Computed values

| crystal | space group | system | theory | remark | hafnium-177 hyperfine interaction tensor eigenvalue closest to zero [MHz] | ¹⁷⁷Hf A-tensor eigenvalue of intermediate magnitude [MHz] | hafnium-177 hyperfine interaction tensor eigenvalue farthest from zero [MHz] |
|---|---|---|---|---|---|---|---|
| monoclinic HfO$_2$ | P2$_1$/c, no. 14 | hafnium-site aluminum paired with a hydrogen interstitial, charge +1, spin 1/2, about C1 symmetry, nucleus: Hf with 7 O at 2.03 to 2.20 Å, 2.2 Å from the atom with the most spin | HSE06 | a lower, rearranged state exists; the isotropic part lacks core polarization | -14.3 | -15.5 | -16.8 |